When the (110) APB in SiC [F-43m] (after sliding sideways from the ideal structure, with 10×10²⁰ free electrons per cm³) is calculated with PBEsol on r²SCAN geometries (remark: not checked against measurements), the planar fault energy is 2023 mJ/m².
We ran HSE06 on r²SCAN geometries on the coherent twin interface on the (111) plane in cadmium telluride CdTe [F-43m] (a rotation twin, under 3% tensile strain along the plane's normal, counting the work against that constant stress) (remark: not checked against measurements) and found that its planar fault energy is 3.4 mJ/m².
When the coherent twin interface on the (111) plane in Au [Fm-3m] (under 3% tensile strain along the plane's normal, counting the work against that constant stress) is calculated with LDA on r²SCAN geometries (remark: not checked against measurements), the planar fault energy is 8.5 mJ/m².
We ran DFT-r2SCAN on the coherent twin interface on the (111) plane in C [Fd-3m] (with 10×10²⁰ free electrons per cm³) (remark: not checked against measurements) and found that its planar fault energy is 157 mJ/m².
When the (110) APB in gallium antimonide GaSb [F-43m] (under 2% tensile biaxial strain in the plane) is calculated with DFT-r2SCAN (remark: not checked against measurements), the planar fault energy is 182 mJ/m².
When the (10-10) inversion domain boundary with the Holt structure in indium phosphide InP [P63mc] (after sliding sideways from the ideal structure) is calculated with HSE06 on r²SCAN geometries (remark: not checked against measurements), the planar fault energy is 467 mJ/m².
We ran HSE06 on r²SCAN geometries on the (111) nanotwin three interplanar spacings thick in indium antimonide InSb [F-43m] (both faces together) (remark: not checked against measurements; the cell has little or no gap) and found that its planar fault energy is 31.2 mJ/m².
When the (11-20) IDB* in zinc sulfide ZnS [P63mc] (after sliding sideways from the ideal structure) is calculated with HSE06 on r²SCAN geometries (remark: not checked against measurements), the planar fault energy is 172 mJ/m².